DFT results

- OH-terminated amorphous HfO2 (6.7 OH nm⁻²), reaction O-H* + Hf(MeCp)2Me(OMe) → O-Hf(MeCp)2(OMe)* + CH4 (Hf(MeCp)2Me(OMe) = methoxo(methyl)bis(methylcyclopentadienyl)hafnium) at a full inhibitor layer of (dimethylamino)trimethylsilane (bound by SiMe3(NMe2) + H* → SiC3H9* + C2H7N; 2.5 per nm²), 1.19 nm² cell, gas at 10 Pa: transition-state theory on HSE06-D3(BJ)//r²SCAN+rVV10 (remark: not checked against measurements; a spectator ligand has slipped on or left its metal; one patch of a glass that a learned potential made; with estimated vibrations) log10 of the rate constant of the reaction from the adsorbed state in s⁻¹ (250 °C) -15.1
- EI fragmentation Nb(NH2)5 + e⁻ → [NH2]⁺ + Nb(NH2)4 + 2e⁻ (gas phase): PBE0-D3(BJ)//ωB97X-D3(BJ) (remark: not checked against measurements) thermochemical threshold energy at 0 K 13.75 eV
- isolated neutral He–Tl atom pair, lowest electronic state found: scalar-relativistic r²SCAN highest occupied orbital energy (0.1 Å apart) -5.42 eV, highest occupied orbital energy (0.125 Å apart) -5.38 eV, highest occupied orbital energy (0.15 Å apart) -5.35 eV, highest occupied orbital energy (0.2 Å apart) -5.32 eV, highest occupied orbital energy (0.25 Å apart) -5.28 eV, highest occupied orbital energy (0.3 Å apart) -5.21 eV
- surface decomposition of SiH2F2* to SiH2F* + F* on the Si termination of NbSi2(10-12): harmonic transition-state theory on rev-vdW-DF2 (remark: this method missed its lab check on barriers) log10 of the forward rate constant in s⁻¹ (200 °C) 7.0, log10 of the forward rate constant in s⁻¹ (300 °C) 8.0, log10 of the forward rate constant in s⁻¹ (400 °C) 8.7, log10 of the backward rate constant in s⁻¹ (300 °C, per site at unit coverages) 8.4, log10 of the reaction probability per collision from the gas (300 °C) -1.8
- low-density amorphous InGaZnO4 (5.24 g/cm³), Zn atom (with a share of the trapped electrons; neighbours O at 1.94 and 1.99 Å; nearest metal Ga at 2.46 Å; 3.83 Å from the defect) at interstitial H (charge -1; as a hydroxyl; nearest metals Zn at 2.7 Å, In at 2.7 Å, Ga at 3.0 Å, Ga at 3.1 Å and In at 3.2 Å): DFT-r2SCAN (remark: such values missed their lab check; a learned potential made the glass; metals trap two of the electrons, and in HSE06 such forms are almost never as stable as charge +1; includes a lasting rearrangement of the glass) quadrupole coupling C_Q of ⁶⁷Zn 41.4 MHz, field-gradient asymmetry η 0.18
- wurtzite Al0.75Sc0.25N with oxygen substituted on 6.25% of anion sites and a compensating cation-vacancy concentration of 2.08% of cation sites, stress-free, one quasi-random Al35Sc12N45O3 cell, uniform polarization reversal through the layered hexagonal structure: DFT-PBEsol spontaneous polarization (half the charge switched along c) 111.5 μC/cm²
- the reaction Ti(CH3CH(CH3)O)(CH3C(CH3)O)* → Ti(CH3CH(CH3)O)* + CH3C(CH3)O* on N/Ti-terminated TiN(100): RPBE//rev-vdW-DF2 (remark: this method puts whole depositions too far uphill) reaction energy (each species adsorbed separately) 1.75 eV
- SiH3Cl/Si(100)-(2×1)-Cl (one Cl bonded to each dimer atom), coverage 0.85 per nm², intact: ωB97M-V//r²SCAN+rVV10 (remark: not checked against measurements) adsorption energy (negative if bound) -0.23 eV